DFT results

r2SCAN gives Al4In2P5As [P3m1] a volume of 23 Å³ per atom. r2SCAN+rVV10 predicts that Cu3Cs3As2 [R-3m] has a volume of 29 Å³ per atom.